tetragonal Sr₂MgMoO₆ by r²SCAN -> binding energy of the electron polaron 230 meV
C7H3N2NaO6 (P3121) by r2SCAN+rVV10 and r2SCAN -> binding energy of the electron polaron 251 meV